According to r2SCAN+rVV10, GeS2 (Ibam) (at 600 K) has a LTC along the c-axis of 8.2 W/m·K.

At the r2SCAN level, B₆Mn₅ (#65) shows a centroid of the Mn-projected phonon DOS of 264 cm⁻¹ and a centroid of the B-projected phonon DOS of 599 cm⁻¹.

At the r2SCAN+U and HSE06 level, Co₃O₆Te (#146) shows an electronic contribution to the dielectric constant of 4.29, an ionic dielectric constant of 7.20, a n of 2.07, a birefringence δ of 0.052, a reflectance R (hν < E_g) of 0.122 and an electronic polarizability α_e of 13.5 Å³ per formula unit.

At the r2SCAN+rVV10 level, 1T-CS₂Ta₂ (#164) shows a one-dimensional rms displacement of Ta atoms at 0 K of 0.028 angstrom, a one-dimensional rms displacement of C atoms at 0 K of 0.050 angstrom and a one-dimensional rms displacement of S atoms at 0 K of 0.044 angstrom.

According to HSE06, n-type carriers in CuDyO₈W₂ (#2) has a Seebeck coefficient (1e+18 cm⁻³ doping, 900 K) of -739 μV K⁻¹, a Seebeck coefficient (1e+19 cm⁻³ doping, 900 K) of -541 μV K⁻¹, a Seebeck coefficient (1e+20 cm⁻³ doping, 900 K) of -344 μV K⁻¹ and a Seebeck coefficient (1e+21 cm⁻³ doping, 900 K) of -155 μV K⁻¹.

According to r2SCAN, AgInS₄Si (#82) (remark: signs depend on the cell's orientation) has a piezoelectric constant d14 of -9.6 pC/N, a piezoelectric constant d15 of -5.3 pC/N, a piezoelectric constant d31 of 3.0 pC/N and a piezoelectric constant d36 of -17.7 pC/N.

At the r2SCAN level, YPd5As (P4/mmm) shows an intraband plasma frequency Ω_p of 3.2 eV, a root-mean-square Fermi velocity of 0.48 ×10⁶ m/s, a logarithmic average phonon frequency ω_log of 13 meV, an Allen–Dynes root-mean-square phonon frequency ω_2 of 16 meV, a λ⟨ω²⟩ of 57 meV² and a median phonon energy weighted by α²F(ω)/ω of 14 meV.

According to r2SCAN, Ag2MnSnS4 (I-4) (at 300 K) has a median phonon mean free path for heat conduction of 16 nm, a median velocity of the phonons responsible for heat conduction of 1.5 km s⁻¹ and a median τ of heat-carrying phonons of 11 ps.

At the r2SCAN with spin–orbit coupling level, n-type carriers in Ruddlesden-Popper Cd₂Cl₇Rb₃ shows a Seebeck coefficient (1e+18 cm⁻³ doping, 900 K) of -549 μV K⁻¹, a Seebeck coefficient (1e+19 cm⁻³ doping, 900 K) of -351 μV K⁻¹ and a Seebeck coefficient (1e+20 cm⁻³ doping, 900 K) of -160 μV K⁻¹.

At the r2SCAN with spin–orbit coupling level, holes in Ge7Si25 (P1) (remark: The undoped crystal's own electrons and holes change the coefficient by 10 μV/K or more up to 10¹⁸ per cm³ at 600 K and up to 10¹⁹ at 900 K, and the second set's often at heavier doping and lower temperature too. Those values hang on the gap, and on giving electrons and holes the same relaxation time. r2SCAN usually makes a gap too narrow. HSE06 gives these bands a gap of 1.03 eV) shows a peak thermoelectric power factor per relaxation time at room temperature for a thermopower magnitude of 100 μV/K or more of 9.3 ×10¹⁰ W/(m K² s).

At the r2SCAN+U level, andradite (Ca₃Fe₂O₁₂Si₃) shows a magnetization M of 0.00 μ_B/atom.

According to r2SCAN+rVV10 and r2SCAN, In₂S₃ (#44) has a Fröhlich coupling constant α for electrons of 1.06, a polaronic binding energy of a conduction electron of 24 meV, a polaronic electron mass of 0.25 m₀, a Fröhlich α (holes) of 2.74, a hole polaron binding energy of 67 meV and an average LO phonon energy of 22 meV.